According to DFT-r2SCAN, the (11-20) surface of KInH [R-3m] (5.1 Å film) has an ionization energy of 2.73 eV.

At the HSE06+D3(BJ) level, a sheet of AsP3 [Cm] (2 layers) (remark: doubtful) shows an ionization energy of 6.20 eV.

According to HSE06+D3, a 2D sheet of ordered BiSbS1.5Te1.5 [P2/m, no. 10] (2 layers thick) has an ionization energy of 5.27 eV.

According to r2SCAN+D3(BJ), a 2D sheet of S4SnTe [Pmn21, no. 31] (1L) has an ionization energy of 6.11 eV.

At the DFT-HSE06 level, KLi2LuSb2(11-20) [P-3m1, no. 164] (11.5 Å thick film) shows an ionization energy of 3.89 eV.

According to HISS, ordered MgSe0.5Te0.5(110) [I-42d, no. 122] (17.5 Å thick film) has an ionization energy of 6.78 eV.

At the DFT-HSE06 level, the (100) surface of Ag2GaBO4 [I-4] (4.8 Å film) shows an ionization energy of 5.52 eV.

At the PBEsol+D3(BJ) level, BeTe2Zn(11-20) [P3m1, no. 156] (6.2 Å thick film) shows an ionization energy of 5.58 eV.

According to HSEsol, the (001) surface of Rb2AgPS4 [P-1] (10.1 Å film) has an ionization energy of 4.70 eV.

According to HISS+SOC, a 2D sheet of S6Sn2Zr [P-31m, no. 162] (3 layers thick) has an ionization energy of 7.86 eV.

At the r2SCAN+D3(BJ) level, a sheet of LaFAt2 [R3m] (1 layer) shows an ionization energy of 6.03 eV.

According to r2SCAN+rVV10, F6MoNa(001) [Fm-3m, no. 225] (8.4 Å thick film) has an ionization energy of 6.01 eV.

At the WC level, the (11-20) surface of CdAl4Sb4S [R3m] (4.3 Å film) shows an ionization energy of 5.17 eV.

At the DFT-r2SCAN level, the (10-11) surface of Li2BaCd2Ge2 [R-3m] (7.8 Å film) shows an ionization energy of 3.32 eV.

At the DFT (LDA) level, PRbZn(11-20) [P-6m2, no. 187] (8.1 Å thick film) shows an ionization energy of 3.44 eV.

According to DFT-r2SCAN, AuI6Tl(100) [C2/m, no. 12] (14.7 Å thick film) has an ionization energy of 5.98 eV.

According to DFT-HSE06, neutral antisite Se on the Te sublattice (SeTe) (3-fold site) in a sheet of SeTe2 (48-atom simulation cell) (remark: doubtful) has an ionization energy of 6.02 eV.

According to GAM, the (100) surface of In2PAs [Pca21] (7.3 Å film) has an ionization energy of 5.20 eV.

According to DFT-PBEsol, the (010) surface of RaMg2S3 [Immm] (5.2 Å film) has an ionization energy of 5.33 eV.

According to HISS, Ag2Ba2Se5Th(010) [C2/m, no. 12] (6.5 Å thick film) has an ionization energy of 4.95 eV.

According to DFT (LDA), a 2D sheet of Mn2NiO8 [P-3, no. 147] (1L) has an ionization energy of 7.70 eV.

At the DFT-r2SCAN level, a neutral Ta vacancy in a sheet of Ta2MoS5Se (36-atom cell) (remark: doubtful) shows an ionization energy of 5.93 eV.

At the HISS level, the (100) surface of Cd3Zn2S2Te3 [Imm2] (6.4 Å film) shows an ionization energy of 5.72 eV.

At the DFT-r2SCAN level, a neutral missing I atom (VI) (next to 3 Ge) in a sheet of Ge2I6Sr (27-atom simulation cell) shows an ionization energy of 4.68 eV.